First-principles data

Within PET-OMat-S (machine-learned potential), Al5GaP5As [No. 8] is found to have a lowest optical phonon at the zone centre (negative if imaginary) of 80.35 cm⁻¹.
Within optB86b-vdW, Al3AsSb2 [No. 119] (-1.2% equibiaxial strain in (001)) is found to have an energy relative to the unstrained cell of 2.184 meV/atom and a mean in-plane stress, positive in tension of -1.070 GPa.
AlLa2Si [No. 26] was studied in vdW-DF3-opt2, where its formation energy equals -0.6 eV per atom.
SnSr4Te5 [No. 166] was studied in DFT-LDA, where its calculated smallest direct gap equals 1.468 eV.